gas-phase dissociative ionization e⁻ + SbH2(NEtMe) → SbH(NEtMe) + H⁺ + 2 e⁻ by ωB97M-V//ωB97X-D3(BJ) (remark: not checked against measurements) -> reaction threshold energy from thermochemistry at 0 K 16.09 eV